Calculated properties

crystal; case; theory; remark; XPS chemical shift of Zr 3d5/2 from the substrate component [eV]
hydroxylated (-111) face of monoclinic-phase ZrO2 bearing 4.5 bridging OH groups per square nanometer; "surface Zr atom (bonded to 6 O, and to F of the adsorbate; 1.6 Å below the adsorbate-free surface's top heavy atom) beside reacted CF3COOH (split into C2F3O2 (on Zr) and H (on O)), surface coverage 0.75 nm⁻²"; HSE06 ΔSCF on r²SCAN+rVV10 geometries; "its lab check passed, but had no case like this; other products may be lower; less sure for a transition metal in a compound"; -0.26